Computed values

zinc-blende SiC (3C, F-43m) containing 7.6×10²⁰ Zn atoms/cm³ in place of 1.56% of the C atoms (periodic neutral impurities, r2SCAN lattice of the undoped host, spin-orbit coupling neglected) was studied in LAK on r²SCAN geometries (remark: not checked against measurements), where its calculated mean energy of the lowest minority-spin Zn p level in the gap (above the valence band edge) equals 2.02 eV, its calculated bottom of the lowest minority-spin Zn p level in the gap (above the valence band edge) equals 1.77 eV, its calculated top of the lowest minority-spin Zn p level in the gap (above the valence band edge) equals 2.31 eV, its filling of the lowest minority-spin Zn p level in the gap equals 51 % and its share on Zn of the lowest minority-spin Zn p level in the gap equals 28 %.